Calculated properties

Compound & Space group & Functional & Result \\
\hline
MnFe3In4O12 & P21/m & r2SCAN+U+rVV10 & maximum local moment m$_{max}$ 3.86 μ_B; μ$_{0M}$ 0.00 T; energy of the lowest non-ferromagnetic order relative to the ferromagnetic state -187 meV per magnetic atom \\
BaMn$_2$N$_2$ & P3 & r²SCAN & maximum local moment m$_{max}$ 2.98 μ_B; μ$_{0M}$ 0.09 T; energy of the lowest non-ferromagnetic order relative to the ferromagnetic state -267 meV per magnetic atom \\
NiSiO$_4$ & C2/m & r2SCAN+U & maximum local moment m$_{max}$ 1.72 μ_B; μ$_{0M}$ 0.00 T; energy of the lowest non-ferromagnetic order relative to the ferromagnetic state -9 meV per magnetic atom \\
V$_2$AgAl & P4/mmm & r²SCAN & maximum local moment m$_{max}$ 1.75 μ_B; μ$_{0M}$ 0.00 T; abs((N_↑ − N_↓)/(N_↑ + N_↓)) at E$_F$ 0.00 %; energy of the lowest non-ferromagnetic order relative to the ferromagnetic state -238 meV per magnetic atom \\
KMn$_2$P$_2$ & I4/mmm & r²SCAN & maximum local moment m$_{max}$ 3.45 μ_B; μ$_{0M}$ 0.00 T; abs((N_↑ − N_↓)/(N_↑ + N_↓)) at E$_F$ 0.00 %; energy of the lowest non-ferromagnetic order relative to the ferromagnetic state -297 meV per magnetic atom \\
LaCmAu$_2$ & Amm2 & r²SCAN & maximum local moment m$_{max}$ 6.97 μ_B; μ$_{0M}$ 0.00 T; abs((N_↑ − N_↓)/(N_↑ + N_↓)) at E$_F$ 0.00 %; energy of the lowest non-ferromagnetic order relative to the ferromagnetic state -15 meV per magnetic atom \\
Sr2Mo2O7 & R3m & r²SCAN & maximum local moment m$_{max}$ 0.60 μ_B; μ$_{0M}$ 0.16 T; abs((N_↑ − N_↓)/(N_↑ + N_↓)) at E$_F$ 100 %; energy of the lowest non-ferromagnetic order relative to the ferromagnetic state 10 meV per magnetic atom \\
SrMgFe$_4$O$_8$ & P-31m & HSE06 & maximum local moment m$_{max}$ 3.68 μ_B; μ$_{0M}$ 0.00 T; energy of the lowest non-ferromagnetic order relative to the ferromagnetic state -321 meV per magnetic atom \\